crystal & case & functional & remark & ground-state F partial charge from intrinsic atomic orbitals [e] \\
\hline
SiO2 on Si(001) & added F atom (bonded to 1 Si at 1.58 Å; 2.7 Å into the amorphous SiO2 from the interface) at a Si dangling bond (backed by three O) with added F (charge 0; 2.9 Å into the amorphous SiO2 from the interface) in a stack & HSE06 & one small model of the interface & -0.54 \\